Crystal & Space group & Case & Functional & Remark & Substitution energy [eV] \\
\hline
MgSiPAs & I2₁2₁2₁, no. 24 & Te_{As}, 1 in 10 & r2SCAN+D3(BJ)+SOC & - & 1.3 \\
MgZn₅Se₄Te₂ & P31m, no. 157 & Sb_{Se} (site 1 of 2), 1 in 12 & r²SCAN & - & 2.9 \\
chalcopyrite ZnSnP2 & I-42d & Si substituting for P, 1 in 16 & N12 & doubtful: it includes the strain energy of another functional's geometry & 1.6 \\
Cd₄Hg₃S₅Se₂ & Cm, no. 8 & I_{Se} (next to 3 Cd and 1 Hg), 1 in 6 & PET-MAD-S 1.6 (machine-learned potential) & - & 0.1 \\
calcium gold aluminum germanide (CaAuAl₄Ge₂) & R3̄m, no. 166 & Pb_{Al} (next to 1 Au and 3 Ge), 1 in 16 & PET-OMAD-S (machine-learned potential) & - & 1.1 \\
Y3RhPd2Sn3 & P31m & Ge substituting for Sn, 1 in 9 & r²SCAN & - & 0.2 \\
indium aluminum phosphide (In₃Al₂P₅) & C2/m, no. 12 & Cd_{Al}, 1 in 6 & vdW-DF2 & doubtful: it includes the strain energy of another functional's geometry & 1.1 \\
Nb-Ga compound Nb₅Ga₄ & P6₃/mcm, no. 193 & Li_{Ga} (9-fold site), 1 in 16 & HSE06 & - & 2.5 \\
Ba₂NiTe₄O₁₀Cl₂ & P1̄, no. 2 & N_{O} (site 5 of 5), 1 in 20 & r²SCAN & - & 4.2 \\
BiSb₂GaSe₆ & - & Zn_{Ga} in a sheet, 1 in 4 & LDA & doubtful: it includes the strain energy of another functional's geometry & 0.2 \\
Nb3Te2 & I4/mmm & S substituting for Te, 1 in 10 & rev-vdW-DF2 & - & -1.1 \\
rock-salt tin monoselenide & - & W_{Sn}, 1 in 16 & MS1 & doubtful: it includes the strain energy of another functional's geometry & 3.5 \\
Sr2PdCuAs2 & P-6m2 & Ca substituting for Sr, 1 in 8 & r2SCAN+rVV10 & - & 0.2 \\
In₂Se (indium(I) selenide) & C2/m, no. 12 & Pb_{In} (next to 4 In and 2 Se), 1 in 16 & r²SCAN & doubtful: it includes the strain energy of another functional's geometry & 0.5 \\
TlHCl2 & P21/m & In substituting for Tl, 1 in 8 & HSE06 & doubtful: it includes the strain energy of another functional's geometry & 0.5 \\
barium lanthanum ruthenium oxide (Ba₂LaRuO₆) & P1̄, no. 2 & P_{Ru}, 1 in 4 & MACE-MPA-0+D3(BJ) (machine-learned potential) & not the ground state & -3.3 \\
stannite Cu2ZnSiTe4 & I-42m & Ag substituting for Si, 1 in 5 & PET-MAD-S 1.6 (machine-learned potential) & - & 0.6 \\
L10 VRh & - & Co_{V}, 1 in 16 & r2SCAN+rVV10 & doubtful: the cells may be in different spin or electronic states, so their differences needn't come from the stated change & 0.4 \\
beta-molybdenum digermanide & - & Pt_{Ge}, 1 in 18 & OFR2 & doubtful: it includes the strain energy of another functional's geometry & 1.2 \\
In2Si2O7 & C2/m & Hf substituting for In, 1 in 6 & PBEsol & - & -3.8 \\
SnGeSSe3 & P-1 & Te substituting for Se (site 1 of 3), 1 in 12 & LDA & doubtful: it includes the strain energy of another functional's geometry & 0.3 \\
CuCNS & P63mc & Si substituting for N, 1 in 8 & PBEsol & - & 3.5 \\
ZrTe (zirconium monotelluride) & P6̄m2, no. 187 & Ag_{Zr}, 1 in 18 & r²SCAN & - & 2.9 \\
calcium iron nitride (Ca₂FeN₂) & C2/m, no. 12 & C_{N} (next to 2 Fe), 1 in 12 & r2SCAN+rVV10 & not the ground state; doubtful: it includes the strain energy of another functional's geometry & 1.8 \\
nickel orthosilicate spinel & - & Ag_{Ni}, 1 in 8 & HSE06 & - & 4.7 \\
nickel gold carbide (Ni₃AuC) & Pm3̄m, no. 221 & Ga_{Au}, 1 in 8 & PBEsol & - & -1.6 \\
Ta-Fe-Al compound TaFe₂Al & P4/mmm, no. 123 & Sn_{Al}, 1 in 8 & r²SCAN & - & 1.9 \\
strontium tungsten gallium oxide (SrWGaO₅) & C2/c, no. 15 & vanadium dopant on a W site, 1 in 4 & HSE06 & doubtful: it includes the strain energy of another functional's geometry & -4.1 \\
Ti9In3O2 & P-3m1 & Zr substituting for Ti (13-fold site), 1 in 18 & vdW-DF-C09 & doubtful: it includes the strain energy of another functional's geometry & 0.1 \\
Nb-W-Mo compound NbW₆Mo & Cmmm, no. 65 & Ta_{Nb}, 1 in 4 & PBEsol & - & -0.1 \\
HfTiSe₃Te & P2₁/m, no. 11 & Ta_{Ti}, 1 in 4 & vdW-DF-cx & doubtful: it includes the strain energy of another functional's geometry & 1.3 \\
Ga₃Al₂P₂As₃ & Cm, no. 8 & Pb_{Al} (site 2 of 2), 1 in 6 & PET-OMat-S+D3(BJ) (machine-learned potential) & - & 1.9 \\